DFT results

- O_i near the SiO$_2$/4H-SiC(11$\bar{2}$0) interface, distance to interface 1 = 0.8 Å, in a-SiO$_2$, CN(Si) = 2 at q = +1, CN(Si) = 2 at q = -2: HSE06 (remark: one site in one model; the defect moves or rebonds away from this site) total spin magnetisation in charge state 0 0.00 Bohr magnetons, closest-neighbor bond length of the O atom, to Si, charge state 0 1.573 angstrom, intrinsic atomic orbital (IAO) partial charge of O in charge state 0 -0.91 e
- N_O + H near the interface of amorphous HfO$_2$ on amorphous In$_3$GaZn$_2$O$_8$, 0.5 angstroms inside the In$_3$GaZn$_2$O$_8$ (amorphous) from interface 1: HSE06 (remark: one site in one model; the passivant doesn't stay bonded at the defect) total spin magnetisation in charge state +1 1 Bohr magnetons, Hirshfeld spin on the main spin-bearing atom, N, q = +1 0.77 Bohr magnetons
- regular Si atom (as a self-trapping site) near the interface of La-doped HfO2/SiO2 on Si(001), 1.6 Å into the amorphous SiO2 from interface 2, the first interface of SiO2 with HfO2, at a site bonded to 4 O: HSE06 (remark: one site in one model) total spin magnetisation in charge state 0 0.00 Bohr magnetons
- an O vacancy with 2 La in place of 2 Hf beside it near the interface of amorphous HfO2 on amorphous SiO2, 2.7 Å into the amorphous HfO2 from interface 1: HSE06 (remark: one site in one model) total spin magnetisation in charge state -2 0.00 Bohr magnetons